Simulation summary

B3LYP-D4/C-PCM with no outer waters gives [CeF₅(H₂O)₂]⁻ dissolved in water (pent. bipyramidal, mult. = 1) a shortest Ce–F bond distance of 2.151 Å, a longest Ce–F bond distance of 2.174 Å and a d(Ce–OH2) of 2.613 Å.